r²SCAN+rVV10 predicts that Tm$_{2}$CBrCl (P3m1, #156) has a volume of 21.5 Å³/atom.
r²SCAN+rVV10 predicts that Ba$_{8}$Sb$_{4}$OF$_{2}$ (I4/mmm, #139) has a mean electron effective mass of 0.59 m_e.
DFT (r2SCAN) predicts that MgVNi6 (P4/mmm) has a mean Bader basin volume (Mg) of 4.8 Å³, a mean Bader basin volume (V) of 9.0 Å³ and a mean Bader basin volume (Ni) of 12.7 Å³.
DFT (r2SCAN) gives Pt$_{2}$Ge$_{3}$ (Pnma, #62) a states at the Fermi level of 0.21 per eV per atom.
r²SCAN+U predicts that CrAmCmHfO$_{6}$ (F-43m, #216) has a nearest neighbours (Cr–O) of 1.94 Å, a nearest neighbours (Hf–O) of 2.03 Å, a nearest neighbours (Am–O) of 2.81 Å and a nearest neighbours (Cm–O) of 2.81 Å.
DFT (r2SCAN) gives ZrCuSn (P6$_{3}$/mmc, #194) an electrons per atom (filled shells, Sn 5p) of 3.2 and a band centre from the Fermi level (filled shells, Sn 5p) of -3.34 eV.
DFT (r2SCAN) predicts that Zr3PdPt2Zn2Al (Amm2) has an elastic constant (C44) of 52.8 GPa, an elastic constant (C55) of 77.4 GPa and an elastic constant (C66) of 80.2 GPa.
DFT (r2SCAN) predicts that Au12In3Al (P4/mmm) has a nearest neighbours (Au–Al) of 2.84 Å, a nearest neighbours (Au–Au) of 2.84 Å and a nearest neighbours (Au–In) of 2.94 Å.
r²SCAN+U shifted to the HSE06 gap predicts that FrMo(SO4)2 (P-3) has an onset of direct absorption at 1 per μm of 4.76 eV, a calculated onset above band gap of 0.81 eV, an onset of direct absorption at 10 per μm of 6.17 eV, a direct absorption at 589 nm of 0.00 per μm and an efficiency of an ideal solar cell 0.5 μm thick by direct absorption of 0.0 %.
DFT (r2SCAN) predicts that ordered SrMg$_{0.5}$Zn$_{2.5}$ (Cmcm, #63) has a formation energy of -0.15 eV/atom.
r²SCAN+rVV10 gives CsKCuAs (P21/m) a field gradient Vzz (As) of 1.54 ×10²¹ V/m², a field gradient's asymmetry (As) of 0.64, a quadrupole coupling size (As) of 11.6 MHz and a highest NQR line (As) of 6.19 MHz.
r²SCAN+U+rVV10 gives K$_{3}$TiBr$_{6}$ (P2$_{1}$/c, #14) a nearest neighbours (Ti–Br) of 2.58 Å and a nearest neighbours (K–Br) of 3.15 Å.
hybrid DFT (HSE06) predicts that K3YPu2O9 (P-3m1) has a calculated least direct gap of 2.83 eV.
DFT (r2SCAN) gives NbCrB$_{3}$ (Cmcm, #63) a states at the Fermi level per eV per atom of its element (Nb 4d) of 0.47, a states at the Fermi level per eV per atom of its element (Cr 3d) of 1.05 and a states at the Fermi level per eV per atom of its element (B 2p) of 0.075.
DFT (r2SCAN) gives Ag$_{2}$Au$_{2}$In (C2/c, #15) a volume of 18.2 Å³/atom.
DFT (r2SCAN) predicts that Yb$_{5}$Pt$_{3}$ (P6$_{3}$/mcm, #193) has a states at the Fermi level per eV per atom of its element (Yb 5d) of 0.18, a states at the Fermi level per eV per atom of its element (Yb 4f) of 1.28 and a states at the Fermi level per eV per atom of its element (Pt 5d) of 0.10.
DFT (r2SCAN) gives Sc$_{6}$Co$_{2}$Ge (Immm, #71) a reflectance (450 nm) of 54 %, a reflectance (550 nm) of 53 %, a reflectance (633 nm) of 53 % and a reflectance (650 nm) of 54 %.
DFT (r2SCAN) predicts that distrontium iridium tetroxide (I4/mmm, #139) has an absorption of a small sphere in water (400 to 700 nm) of 3.3 μm²/μm³ and an absorption of a small sphere in water (700 to 1350 nm) of 19 μm²/μm³.
DFT (r2SCAN) gives HfNb$_{8}$B$_{12}$ (Immm, #71) a reflectance (450 nm) of 49 %, a reflectance (550 nm) of 51 %, a reflectance (633 nm) of 53 % and a reflectance (650 nm) of 53 %.
DFT (r2SCAN) gives NbIr$_{4}$Zn$_{3}$ (P4/mmm, #123) a bulk modulus of 246 GPa.
DFT (r2SCAN) predicts that HoCuPb (P63mc) has a mean Bader basin volume (Ho) of 17.4 Å³, a mean Bader basin volume (Cu) of 18.1 Å³ and a mean Bader basin volume (Pb) of 30.4 Å³.
DFT (r2SCAN) gives ordered Hf$_{0.5}$Zr$_{0.5}$Fe (Fm-3m, #225) a states at Fermi level with spin-orbit coupling of 0.37 per eV per atom and a cohesive energy with spin-orbit coupling of 5.29 eV/atom.
DFT (r2SCAN) predicts that PdGaCrO$_{6}$ (P4$_{2}$nm, #102) has a mean electron effective mass of 0.90 m_e.
DFT (r2SCAN) gives LiRuGa$_{2}$ (Fm-3m, #225) (remark: metallic, and in good metals electrons carry most of the heat) an electronic thermal conductivity by Wiedemann Franz at 300 K of 32 W/(m K), a bulk over shear modulus of 2.86, a longitudinal sound speed of 5.05 km/s, a transverse sound speed of 2.47 km/s, a mean sound speed of 2.77 km/s, a Debye temperature of 346 K and a minimum lattice thermal conductivity of 0.98 W/(m K).